First-principles data

Formula & System & Theory & Remark & Shortest bond length Ta-Ta [Å] & Longest bond length Ta-Ta [Å] & Shortest bond length Ta-Cl (to the adsorbate) [Å] & Longest bond length Ta-Cl (to the adsorbate) [Å] \\
\hline
bare Ta(110) & surface Ta atom (bonded to 10 Ta, and to 2 Cl of the adsorbate; 0.1 Å above the adsorbate-free surface's top heavy atom) beside reacted Si2Cl6 (split into ClSi (on Ta), 5 × Cl (on Ta) and Si (on Ta)), coverage 0.81 per nm² & r²SCAN+rVV10 & other products may be lower & 2.83 & 3.34 & 2.53 & 2.54 \\